Formula & Space group & Functional & Remark & Energy of mixing ΔE_mix (reference states: Li2TaNbO6 and Na2TaNbO6, both in space group C2) [meV atom⁻¹] \\
\hline
NaLiTaNbO6 & C2 & DFT (LDA) & doubtful: it includes the strain energy of another functional's geometry & -0.545 \\